* α-Al2O3 (R-3c), C on O's site next to Ge on Al's site, charge 0, spin 1/2, about C1 symmetry, nucleus: Al with 5 O at 1.86 to 2.05 Å and 1 C at 2.03 Å, 2.03 Å from the atom with the most spin: PBEsol on HSE06 geometries (remark: the isotropic part lacks core polarization) isotropic ²⁷Al hyperfine coupling a 71.1 MHz, axial ²⁷Al hyperfine coupling b (A∥ = a + 2b) 7.61 MHz
* wurtzite AlN (P63mc), Na on Al's site, charge +1, spin 3/2, about C3v symmetry, nucleus: Al with 4 N at 1.87 to 1.88 Å, 1.88 Å from the atom with the most spin, mean of 6 alike: HSE06 hybrid DFT (remark: the isotropic part lacks core polarization) isotropic ²⁷Al hyperfine coupling a -9.16 MHz, axial ²⁷Al hyperfine coupling b (A∥ = a + 2b) 0.31 MHz